Calculated properties

formula & symmetry & case & method & remark & result \\
\hline
a shorted capacitor of polar (Pca21) ZrO2 (001) between W(110) electrodes & - & 8 cation planes thick, bcc W strained to fit the film, abrupt single-domain model, polarization counted from cubic fluorite, with 1/2 N added for each outermost cation at its top interface, polarized toward the top interface & r2SCAN+rVV10 & not checked against measurements; includes any change in the interface's reconstruction & energy change from the stoichiometric interface (relative to N2 at 0 K, uncorrected) -2.27 eV per N added \\
Pca2₁ HfO$_{2}$ with 6.25% Er on cation sites, compensated by vacancies on 1.56% of O sites & - & ε = -2% (biaxial), (111) film, Hf$_{30}$Er$_{2}$O$_{63}$ SQS supercell, uniform P reversal, spacer and polar layers trading places & LDA & not checked against measurements & switching barrier 54.7 meV per formula unit; energy of the reversed state relative to the start, with the dopants left in place 18.4 meV per formula unit; spontaneous polarization (half the charge switched along c) 56.0 μC/cm² \\
Mg$_{3}$CdTe$_{4}$ & P-43m & Ru$_\text{i}$, atomically ordered alloy & r2SCAN+rVV10 with HSE06 band edges & a lower state may be missing; a further charge may be stable & highest stable charge 2 e; lowest stable charge -1 e \\
amorphous In-Ga-Zn-O (In:Ga:Zn = 2:1:3) & - & O atom (bonded to 2 In and 1 Ga; 3.78 Å from the defect) at interstitial H (charge +1; as a hydroxyl; nearest metals In at 2.5 Å, Zn at 2.6 Å, In at 2.6 Å, Zn at 2.7 Å and Zn at 2.8 Å) & r2SCAN & not checked against measurements; a learned potential made the glass; without the cell's charged background, about 0.2 eV higher per unit of positive charge; with the core hole its sign may differ & initial-state O 1s binding-energy shift (relative to its element's mean in the defect-free film) -0.11 eV; initial-state O 1s binding-energy shift (relative to the same atom without the defect) 0.10 eV \\
Rh in place of one Mo atom 2.5 Å below the Mo(111) surface & - & - & r2SCAN+rVV10 on rescaled rev-vdW-DF2 geometries & the same calculation in rev-vdW-DF2 missed its lab check on pure metals & substitution energy (Rh taken from solid Rh, Mo returned to solid Mo) 0.70 eV; segregation energy (from the like site 5.2 Å deep, negative if this site is favored) -0.01 eV \\
addition of one C$_{2}$H$_{4}$NO$_{2}$⁻ ligand to [Ga(C$_{2}$H$_{4}$NO$_{2}$)$_{2}$(H$_{2}$O)$_{2}$]⁺ in water to form neutral [Ga(C$_{2}$H$_{4}$NO$_{2}$)$_{3}$] with loss of 2 H$_{2}$O & - & ligand, in any protonation state: glycinate & ωB97M-V/SMD//B3LYP-D4 with 12 explicit outer waters & this method missed its lab check; the method's mean absolute error on like measurements is 2.5 log units & log10 of the binding constant at 25 °C 9.1; standard Gibbs energy of reaction at 25 °C -51.9 kJ/mol \\
β-Si$_{3}$N$_{4}$(0001) with 6.0 × 10¹⁴ NH$_{2}$/cm² and 6.0 × 10¹⁴ NH/cm² & - & etch step (*N)2(*NH)Si(OCH3) + HF(g) → (*N)2SiF(OCH3)···*NH2 (HF adding across the Si-N back bond (to *NH)), periodic slab with a lateral area of 1.50 nm² & transition-state theory on rev-vdW-DF2//r2SCAN+rVV10 & r2SCAN+rVV10 missed its lab check on barriers & log10 of the rate constant of crossing the barrier in s⁻¹ (from the adsorbed state, 25 °C) -12.5; log10 of the rate constant of crossing the barrier in s⁻¹ (from the adsorbed state, 250 °C) -1.8; log10 of the rate constant of crossing the barrier in s⁻¹ (from the adsorbed state, 600 °C) 3.9 \\
Rh(100): BHOC(CF$_{3}$)(CHC(CF$_{3}$)(O))* -> BOC(CF$_{3}$)(CHC(CF$_{3}$)(O))* + H* & - & - & r2SCAN+rVV10//rev-vdW-DF2 & the same calculation in rev-vdW-DF2 missed its lab check & activation barrier from the adsorbed reactant 0.29 eV \\
CoSi & P2$_{1}$3 & I at a vacancy trap on the Si sublattice, 7 Co and 6 Si around the iodine atom & PBEsol on rescaled r2SCAN geometries & not checked against measurements; the small cell strains the interstitial, raising its energy & binding energy of interstitial I to the vacancy (positive if they attract, without zero-point energy) 8.63 eV; binding energy of interstitial I to the vacancy (positive if they attract, with zero-point energy from r2SCAN) 8.62 eV \\
amorphous indium zinc oxide with an atomic In:Zn ratio of 1:5 & - & O atom (bonded to 1 In and 3 Zn; 3.52 Å from the defect) at interstitial H (charge -1; as a hydroxyl; nearest metals Zn at 2.5 Å, Zn at 2.5 Å, Zn at 2.5 Å, Zn at 2.6 Å and Zn at 3.1 Å) & LAK on r2SCAN geometries & such values missed their lab check; a learned potential made the glass; it may ionize in a larger cell; metals trap two of the electrons, and in HSE06 such forms are almost never as stable as charge +1 & quadrupole coupling C_Q of ¹⁷O 2.90 MHz \\
alpha-Al$_{2}$O$_{3}$ & - & Mo$_\text{Al}$, net spin moment: 2 μB for charge -1, 1 μB for charge -2 & HSE06 & such values missed their lab check & emission width at 0 K (hole capture at charge -2) 0.70 eV \\
Pca2_1 Hf$_{0.5}$Zr$_{0.5}$O$_{2}$(111) ferroelectric capacitor with Pt(111) electrodes under short-circuit boundary conditions & - & 6 cation planes thick, ordered alloy, fcc Pt strained to fit the film, abrupt single-domain model, polarization counted from cubic fluorite, with Al in place of all the outermost cations and 1/2 O removed for each outermost cation at its top interface, polarized away from the top interface & PBEsol on r2SCAN+rVV10 geometries & not checked against measurements; an electrode reconstructed; an electrode reconstructed in the reference capacitor & shift of the top interface's electron barrier from the stoichiometric interface's 0.00 eV \\
a free-standing (101) film of 12 cation layers cut from polar orthorhombic (Pca21) ZrO2 & - & polar axis c, with 1 × (OH⁻ added on the positive face and H⁺ added on the negative face) per 37 Å² cell & PBEsol on r2SCAN+rVV10 geometries & not checked against measurements; rough, as the bare film leaves this phase & energy change from the bare film (per pair of charges put on the faces, taking up H2O, negative if favorable) -1.862 eV \\
(111)-oriented germanium in which every top surface atom carries one H atom & - & etch step (*Ge)SiH(OH)2 → *GeH + Si(OH)2(g) (Si(OH)2 leaving), periodic slab with a lateral area of 1.25 nm² & RPBE//r2SCAN+rVV10 & not checked against measurements & reaction energy (to the adsorbed products, before desorption) 1.31 eV \\
HfZrO4 & Pc & F on O's site next to La on Zr's site, polar orthorhombic phase, Hf and Zr in alternate (001) planes, charge -1, spin 1/2, on the O site with 1 Hf and 2 Zr at a mean 2.11 Å, about C1 symmetry, nucleus: La with 7 O at 2.21 to 2.91 Å and 1 F at 2.45 Å, part of the defect, 4.02 Å from the atom with the most spin & r2SCAN on HSE06 geometries & this charge is never the stable one & net spin on the atom (in its Voronoi cell) 0.002 electrons \\
bare zinc-blende ZnS(110) & - & Hf atom (bonded to 4 Cl, and to 2 S and Zn of the surface) of intact adsorbed HfCl4, coverage 0.82 per nm² & HSE06 ΔSCF on r2SCAN+rVV10 geometries & not checked against measurements; less sure, as electrons probably drifted into a level that the hole pulls down; less sure for a transition metal in a compound & core-level Hf 4f7/2 binding-energy shift (relative to Hf bonded to 4 Cl in gaseous HfCl4) -1.47 eV \\
sphalerite-type AlN with 2.08% Hf occupancy of the cation sites and 2.08% C occupancy of the anion sites & - & zero external stress, random alloy modelled by one Al$_{47}$HfCN$_{47}$ SQS & LDA & not checked against measurements & energy relative to the wurtzite phase 51.7 meV per formula unit \\
bond scission in SiF2I2* yielding SiFI2* + F* on Si-terminated HfSi(210) (axes chosen so that b < c < a) & - & - & rev-vdW-DF2 & not checked against measurements; an adsorbate has partly split & reaction energy (each species adsorbed separately) -0.84 eV \\
wurtzite ZnO & P6$_{3}$mc & As$_\text{O}$, M$_{tot}$ = 0 μ_B at q = +5, M$_{tot}$ = 1 μ_B at q = +4, metastable state at q = +5 & DD-r2SCAN & it has rearranged away from the named sites; one charge is never the lowest (negative U); the same atoms are lower as another defect; an unsure charge correction; such values missed their lab check & relaxation energy (charge +5, from the geometry of charge +4) 2.38 eV \\
a bilayer of GaSe-type GaInS2 (S-In-Ga-S from the bottom) on GaSe-type GaInS2 (S-Ga-In-S from the bottom) in AbbA BccB stacking & - & sites lettered from the bottom, anions in capitals & r2SCAN+rVV10 & not checked against measurements & valence band maximum relative to the vacuum above (at 0.21 of the way from Γ to K) -6.125 eV; share of the valence band maximum on layer 1 from the bottom 50 %; share of the valence band maximum on layer 2 from the bottom 50 %; conduction band minimum relative to the vacuum above (at Γ) -4.117 eV; share of the conduction band minimum on layer 1 from the bottom 49 %; share of the conduction band minimum on layer 2 from the bottom 51 % \\
MoSSe/MoSSe bilayer whose lower layer has its S side up and upper layer its S side down (Se-Mo-S then S-Mo-Se from the bottom), sliding from AbA BcB to AbA CaC & - & with -4% biaxial strain applied, stacking notation starts at the bottom, capitals mark anions & LDA & the same calculation in r2SCAN+rVV10 missed its lab check & width of a shear domain wall (Frenkel-Kontorova model) 4.01 nm \\
hydroxylated hexagonal La$_{2}$O$_{3}$(0001) (10.0 OH/nm²) & - & surface O atom (bonded to 2 H and 2 La; donating 2 H bonds to O; 0.3 Å above the adsorbate-free surface's top heavy atom) beside reacted HBr (split into Br (on La) and H (on O)), at a coverage of 0.83/nm² & r2SCAN on r2SCAN+rVV10 geometries & one of several forms of this termination; the surface is metastable, as it has a lower form; other products may be lower; a little less sure, as it converged slowly & Bader charge of O (with the core hole, counting its charge) -0.86 e \\
gas-phase dissociative ionization e⁻ + NbF5(OMe2) → NbF4(OMe2) + F⁺ + 2 e⁻ & - & - & ωB97M-V//ωB97X-D3(BJ) & not checked against measurements & thermochemical threshold energy at 0 K 22.77 eV \\
RuAl(110)/O-terminated α-quartz SiO$_{2}$(0001) coincidence interface with S substituted on Al sites & - & one solute atom per 1.26 nm², with SiO$_{2}$ strained 1.1% and -1% to fit a 10:6 surface-cell match at 0° rotation & r2SCAN & not checked against measurements; an idealized interface, with no sites tried inside the SiO2; the partner has distorted; may not be fully relaxed; the host has moments that may be an artifact; the interface was relaxed in a higher electronic state; the conductor would break within itself first; the fracture surfaces are metastable; the bare oxygen-rich face may have a lower form & free-surface segregation energy from a substitutional site in bulk RuAl (negative if bound) (solute on the RuAl fracture surface) -2.46 eV \\